Simulation summary

- BaBiO2Br (space group #107), uniaxial [110] strain of +1%: WC calculated bandgap energy 1.75 eV
- HfSiGe2 (space group P3m1): PET-OMAD-S (machine-learned potential) (remark: doubtful: it relaxed to a cell whose proportions differ from the given one's by over 8%) formation energy per atom 0.30 eV per atom
- Nb2TiN3 (space group I4/mmm), on the lattice of Hf2TiN3: DFT-PBEsol nearest-neighbor distance averaged over all atoms 2.179 Å, mean distance between the niobium site and the 6 closest atoms 2.221 Å
- fcc Ni: DFT-PBE Debye temperature (elastic) 482.8 K; vs experiment: Debye temperature 375 K (coarse-grained)
- Pt2Pd2GeSi (space group #47): SevenNet-l3i5 (machine-learned potential) wavenumber of the lowest-lying optical phonon at the Brillouin zone centre (negative if imaginary) 68.92 cm^-1
- Sn2Ge3Te5 (space group #12): HSE06@PBE calculated bandgap energy 0.43 eV
- Hg2Co2OF6 (space group #141): PBE+U highest spin magnetic moment among all atomic sites 2.790 μ_B
- Y2Sc2AlN5 (space group #160): DFT-PBEsol formation energy per atom -1.74 eV per atom